When the reaction Ru(dmbd)(CO)3* → Ru(dmbd)(CO)2* + CO* on Ru(10-15) precovered with 11.8 H per nm² (1.69 nm² cell, dmbd: 2,3-dimethylbutadiene) is calculated with harmonic transition-state theory on optB88-vdW//rev-vdW-DF2 (remark: the same calculation in rev-vdW-DF2 missed its lab check on clean surfaces' barriers; may be too fast, as any rise to the separated fragments isn't counted), the decadic logarithm of the reactive sticking coefficient at 300 °C in the absence of blocking by the layer is 0.0. We ran harmonic transition-state theory on optB88-vdW//rev-vdW-DF2 on the loss of one H atom from adsorbed Ir(CH₂CHCH₂)(CO)₃ to the Ir(211) surface, leaving Ir(CH₂CCH₂)(CO)₃* and H*, at an oxygen precoverage of 7.7 atoms per nm² (A = 1.82 nm²) (remark: the same calculation in rev-vdW-DF2 missed its lab check on clean surfaces' barriers; the barrier may be too high, as the path starts above the reactants' lowest state; may be too fast, as any rise to the separated fragments isn't counted) and found that its decadic logarithm of the reactive sticking coefficient at 300 °C in the absence of blocking by the layer is 0.0. We ran harmonic transition-state theory on optB88-vdW//rev-vdW-DF2 on the surface reaction Mo(C₆H₆)(CO)₃* → Mo(cyclo[CCHCHCHCHCH])(CO)₃* + H* on Mo(110) with a preadsorbed NH coverage of 9.1 per nm² (A = 1.75 nm²) (remark: the same calculation in rev-vdW-DF2 missed its lab check on clean surfaces' barriers; the barrier may be too high, as the path starts above the reactants' lowest state; counts from the reactant's rearranged layer; the top may be too high, as its layer is in a higher form than the reactant's; may be too fast, as any rise to the separated fragments isn't counted) and found that its decadic logarithm of the reactive sticking coefficient at 300 °C in the absence of blocking by the layer is 0.0. When the reaction RhCl(CO)2* → RhCl(CO)* + CO* on Si-terminated MnP-type RhSi(011) (axes b < a < c) precovered with 7.6 CH3 per nm² (A = 1.58 nm²) is calculated with harmonic transition-state theory on rev-vdW-DF2 (remark: this method missed its lab check on clean surfaces' barriers; the layer rearranges into a higher form than its reference, and a lower one may exist; the search may have missed a lower arrangement of the layer; the barrier may be far too high, as the top wasn't joined to the reactant; no saddle, as the path falls straight to the products; may be too fast, as any rise to the separated fragments isn't counted), the decadic logarithm of the reactive sticking coefficient at 300 °C in the absence of blocking by the layer is 0.0. When Cl loss from MoOCl₄* to give MoOCl₃* and Cl* on the Si-terminated (112) facet of tetragonal-phase MoSi₂ already carrying 7.3 H adatoms per nm² (A = 1.24 nm²) is calculated with harmonic transition-state theory on rev-vdW-DF2 (remark: this method missed its lab check on clean surfaces' barriers; the saddle has no imaginary mode on a rigid slab; the surface itself rearranges; the layer rearranges into a higher form than its reference, and a lower one may exist; any barrier to entering the layer is left out; may be too fast, as any rise to the separated fragments isn't counted), the decadic logarithm of the reactive sticking coefficient at 300 °C in the absence of blocking by the layer is 0.0. We ran harmonic transition-state theory on r2SCAN+rVV10//rev-vdW-DF2 on the reaction AlH3(N(CH3)3)* → AlH3* + N(CH3)3* on Al-terminated RuAl(100) precovered with 2.5 (EtCp) per nm² (A = 1.61 nm²) (remark: the same calculation in rev-vdW-DF2 missed its lab check on clean surfaces' barriers; the barrier may be too high, as the path starts above the reactants' lowest state; the layer rearranges into a higher form than its reference, and a lower one may exist; the search may have missed a lower arrangement of the layer; any barrier to entering the layer is left out; only an estimate, as no saddle converged; may be too fast, as any rise to the separated fragments isn't counted) and found that its decadic logarithm of the reactive sticking coefficient at 300 °C in the absence of blocking by the layer is 0.0. We ran harmonic transition-state theory on optB88-vdW//rev-vdW-DF2 on the reaction Rh(C2H4)2(acac)* → Rh(CH3C(O)CHC(CH2)O)(C2H4)2* + H* on Rh(111) precovered with 10.2 Si per nm² (1.57 nm² cell, acac: acetylacetonate) (remark: the same calculation in rev-vdW-DF2 missed its lab check on clean surfaces' barriers; the surface itself rearranges; may be too fast, as any rise to the separated fragments isn't counted) and found that its log10 of the reaction probability per incident gas molecule at 300 °C is 0.0. When the reaction H2* → 2 H* on Al-terminated γ-TiAl(110) precovered with 13.9 N per nm² (A = 1.37 nm²) is calculated with harmonic transition-state theory on r2SCAN+rVV10//rev-vdW-DF2 (remark: the same calculation in rev-vdW-DF2 missed its lab check on clean surfaces' barriers; the layer has a lower arrangement that the search missed; the surface itself rearranges; counts from the reactant's rearranged layer; the top may be too high, as its layer is in a higher form than the reactant's; may include a further rebuilding of the surface; a lower path may have been missed; the slab's lower magnetic state isn't used), the decadic logarithm of the reactive sticking coefficient at 300 °C in the absence of blocking by the layer is -4.7.